{"formula": "Ni2Hf2SeS3", "sg": "P3m1", "case": "temperature: 600, doping: 21", "xc": "a constant relaxation time in r2SCAN with spin-orbit coupling", "Seebeck coefficient with 10²¹ electrons per cm³ at 600 K from the bands alone [μV/K]": -167, "Seebeck coefficient with 10²¹ holes per cm³ at 600 K from the bands alone [μV/K]": 33}
{"formula": "Ca₂AlVO₆", "sg": "No. 14", "case": "temperature: 600, bands: hse06, doping: 21", "xc": "Boltzmann transport at a constant relaxation time (r2SCAN's bands fitted to HSE06's, with spin-orbit coupling)", "Seebeck coefficient with 10²¹ electrons per cm³ at 600 K from the bands alone [μV/K]": -203, "conductivity mass with 10²¹ electrons per cm³ at 600 K [mₑ]": 2.17, "complexity factor with 10²¹ electrons per cm³ at 600 K": 3.4, "peak power factor with electrons at 600 K for 10 fs [μW/(cm K²)]": 53.3, "peak power factor with electrons at 600 K for 10 fs along the best axis [μW/(cm K²)]": 55.6, "ratio of the best axis's peak power factor with electrons at 600 K to the worst axis's at that doping": 1.1}
{"formula": "RbLi₃TiSe₄", "sg": "No. 215", "case": "temperature: 600, doping: 21", "xc": "a constant relaxation time in r2SCAN with spin-orbit coupling", "Seebeck coefficient with 10²¹ electrons per cm³ at 600 K from the bands alone [μV/K]": -169, "Seebeck coefficient with 10²¹ holes per cm³ at 600 K from the bands alone [μV/K]": 168}
{"formula": "K₂CuP", "sg": "No. 63", "case": "temperature: 600, doping: 21", "xc": "a constant relaxation time in r2SCAN with spin-orbit coupling", "Seebeck coefficient with 10²¹ electrons per cm³ at 600 K from the bands alone [μV/K]": -56, "Seebeck coefficient with 10²¹ holes per cm³ at 600 K from the bands alone [μV/K]": 185}
{"formula": "BaPtH₆", "sg": "No. 166", "case": "temperature: 600, doping: 21", "xc": "a constant relaxation time in r2SCAN with spin-orbit coupling", "Seebeck coefficient with 10²¹ electrons per cm³ at 600 K from the bands alone [μV/K]": -105, "Seebeck coefficient with 10²¹ holes per cm³ at 600 K from the bands alone [μV/K]": 103}
{"formula": "Sr₂TiGeO₆", "sg": "No. 225", "case": "temperature: 600, bands: hse06, doping: 21", "xc": "Boltzmann transport at a constant relaxation time (r2SCAN's bands fitted to HSE06's, with spin-orbit coupling)", "Seebeck coefficient with 10²¹ electrons per cm³ at 600 K from the bands alone [μV/K]": -224, "conductivity mass with 10²¹ electrons per cm³ at 600 K [mₑ]": 2.52, "complexity factor with 10²¹ electrons per cm³ at 600 K": 3.6, "peak power factor with electrons at 600 K for 10 fs [μW/(cm K²)]": 56.3, "peak power factor with electrons at 600 K for 10 fs along the best axis [μW/(cm K²)]": 56.3, "ratio of the best axis's peak power factor with electrons at 600 K to the worst axis's at that doping": 1.0}
{"formula": "ThMgH₆", "sg": "No. 166", "case": "temperature: 600, doping: 21", "xc": "a constant relaxation time in r2SCAN with spin-orbit coupling", "Seebeck coefficient with 10²¹ electrons per cm³ at 600 K from the bands alone [μV/K]": -127, "Seebeck coefficient with 10²¹ holes per cm³ at 600 K from the bands alone [μV/K]": 211}
{"formula": "Chevrel-phase Li₂Mo₃S₄", "case": "temperature: 600, bands: hse06, doping: 21", "xc": "Boltzmann transport at a constant relaxation time (r2SCAN's bands fitted to HSE06's, with spin-orbit coupling)", "Seebeck coefficient with 10²¹ electrons per cm³ at 600 K from the bands alone [μV/K]": -156, "conductivity mass with 10²¹ electrons per cm³ at 600 K [mₑ]": 3.02, "complexity factor with 10²¹ electrons per cm³ at 600 K": 1.1, "peak power factor with electrons at 600 K for 10 fs [μW/(cm K²)]": 24.2, "peak power factor with electrons at 600 K for 10 fs along the best axis [μW/(cm K²)]": 28.2, "ratio of the best axis's peak power factor with electrons at 600 K to the worst axis's at that doping": 1.7}
{"formula": "Tl₃NbTe₄", "sg": "No. 217", "case": "temperature: 600, doping: 21", "xc": "a constant relaxation time in r2SCAN with spin-orbit coupling", "Seebeck coefficient with 10²¹ electrons per cm³ at 600 K from the bands alone [μV/K]": -147, "Seebeck coefficient with 10²¹ holes per cm³ at 600 K from the bands alone [μV/K]": 126}
{"formula": "delafossite-type CuNbN₂", "case": "temperature: 600, bands: hse06, doping: 21", "xc": "Boltzmann transport at a constant relaxation time (r2SCAN's bands fitted to HSE06's, with spin-orbit coupling)", "Seebeck coefficient with 10²¹ electrons per cm³ at 600 K from the bands alone [μV/K]": -95, "conductivity mass with 10²¹ electrons per cm³ at 600 K [mₑ]": 0.57, "complexity factor with 10²¹ electrons per cm³ at 600 K": 5.1, "peak power factor with electrons at 600 K for 10 fs [μW/(cm K²)]": 44.5, "peak power factor with electrons at 600 K for 10 fs along the best axis [μW/(cm K²)]": 48.9, "ratio of the best axis's peak power factor with electrons at 600 K to the worst axis's at that doping": 1.4}
{"formula": "KAg₃TiSe₄", "sg": "No. 215", "xc": "a constant relaxation time in r2SCAN with spin-orbit coupling", "Seebeck coefficient with 10²¹ electrons per cm³ at 600 K from the bands alone [μV/K]": -148, "Seebeck coefficient with 10²¹ holes per cm³ at 600 K from the bands alone [μV/K]": 110}
{"formula": "double perovskite Ba₂InTaO₆", "case": "temperature: 600, bands: hse06, doping: 21", "xc": "Boltzmann transport at a constant relaxation time (r2SCAN's bands fitted to HSE06's, with spin-orbit coupling)", "Seebeck coefficient with 10²¹ electrons per cm³ at 600 K from the bands alone [μV/K]": -242, "conductivity mass with 10²¹ electrons per cm³ at 600 K [mₑ]": 4.10, "complexity factor with 10²¹ electrons per cm³ at 600 K": 2.2, "peak power factor with electrons at 600 K for 10 fs [μW/(cm K²)]": 40.3, "peak power factor with electrons at 600 K for 10 fs along the best axis [μW/(cm K²)]": 40.3, "ratio of the best axis's peak power factor with electrons at 600 K to the worst axis's at that doping": 1.0}
{"formula": "Ba₂TiSnO₆", "sg": "No. 225", "case": "temperature: 600, doping: 21", "xc": "a constant relaxation time in r2SCAN with spin-orbit coupling", "Seebeck coefficient with 10²¹ electrons per cm³ at 600 K from the bands alone [μV/K]": -262, "Seebeck coefficient with 10²¹ holes per cm³ at 600 K from the bands alone [μV/K]": 216}
{"formula": "HfS₃", "sg": "No. 11", "case": "temperature: 600, doping: 21", "xc": "a constant relaxation time in r2SCAN with spin-orbit coupling", "Seebeck coefficient with 10²¹ electrons per cm³ at 600 K from the bands alone [μV/K]": -88, "Seebeck coefficient with 10²¹ holes per cm³ at 600 K from the bands alone [μV/K]": 138}
{"formula": "ScOCl", "sg": "No. 166", "case": "temperature: 600, doping: 21", "xc": "a constant relaxation time in r2SCAN with spin-orbit coupling", "Seebeck coefficient with 10²¹ electrons per cm³ at 600 K from the bands alone [μV/K]": -117, "Seebeck coefficient with 10²¹ holes per cm³ at 600 K from the bands alone [μV/K]": 147}